MgCd3Sc6Ag2 (I4mm) | DFT (r2SCAN) | E_f: -0.28 eV per atom
HfTiSi2O8 (Immm) | DFT (PBEsol) | E_f: -2.93 eV per atom
TiNbVIr (F-43m) | DFT (PBEsol) | E_f: -0.47 eV per atom
YAgAl4Ge2 (R-3m) | DFT (LDA) (remark: doubtful: it includes the strain energy of another functional's geometry) | E_f: -0.32 eV per atom
Zr6Cu2PN (C2/m) | DFT (r2SCAN) | E_f: -0.80 eV per atom
Sn2TiO4 (P42/mbc) | LAK (remark: doubtful: it includes the strain energy of another functional's geometry) | E_f: -2.31 eV per atom
Pt12Sn3Pb (Im-3m) | DFT (PBEsol) | E_f: -0.32 eV per atom
CaRuGa2 (Pnma) | PET-OMAD-S (machine-learned potential) | E_f: -0.45 eV per atom
Ti4CuSi4 (C2/m) | SG4 (remark: doubtful: it includes the strain energy of another functional's geometry) | E_f: -0.81 eV per atom
SrPd2GaSi (P4/nmm) | DFT (r2SCAN) | E_f: -0.77 eV per atom
Y2PTe (P63/mmc) | MS-B86bl (remark: doubtful: it includes the strain energy of another functional's geometry) | E_f: -1.66 eV per atom
Y5ScNi2Zn4 (C2/m) | DFT (r2SCAN) | E_f: -0.37 eV per atom